Simulation summary

Compound  Theory  Remark  Result
amorphous Fe80B8Si7P5  r2SCAN  a learned potential made the glass  mass per unit volume 7.151 g/cm³; mean coordination number (MCN) 12.216; average bond distance 2.528 Å; formation energy E_f -0.024 eV per atom
amorphous Al2O3–HfO2 (35.1 mol% Al2O3, 64.9 mol% HfO2)  r2SCAN+rVV10  a learned potential made the glass  volumetric mass density 6.74 g/cm³